DFT results

SbAsSe3 in Pnma was studied in HSE06+D3, where its enthalpy of formation equals -0.2 eV atom⁻¹. Hg2Ge2Sb3P in C2 was studied in r2SCAN+rVV10, where its enthalpy of formation equals 0.1 eV atom⁻¹. LaBiAl2O6 (lanthanum bismuth aluminum oxide) in Imm2 was studied in DFT-r2SCAN, where its enthalpy of formation equals -2.9 eV atom⁻¹. Mo2Si in I4/mcm was studied in DFT-r2SCAN, where its enthalpy of formation equals -0.3 eV atom⁻¹. Within r2SCAN+rVV10, Na3Sr2Cl7 (sodium strontium chloride) in Cm (nonmagnetic calculation) is found to have an enthalpy of formation of -2.5 eV atom⁻¹. Sc3TiN4 in R-3m was studied in DFT-r2SCAN, where its enthalpy of formation equals -2.1 eV atom⁻¹. Ba4Sr8Ca in R-3m was studied in DFT (LDA), where its enthalpy of formation equals 0.0 eV atom⁻¹.